Calculated properties

According to r2SCAN on HSE06 geometries, a pair made of Si at the Zr position and Ti at the Zr position (Si_Zr–Ti_Zr) in m-ZrO2 (charge -1, spin 1/2, about C1 symmetry, nucleus: Zr with 7 O at 2.07 to 2.25 Å, 3.37 Å from the atom with the most spin) (remark: hardly checked against measurements for such a metal; the isotropic part is numerically unsure by about 3 MHz; the isotropic part lacks core polarization; in a test radical the isotropic part was over 25% off the all-electron value) has an isotropic ⁹¹Zr hyperfine coupling a of -3.24 MHz.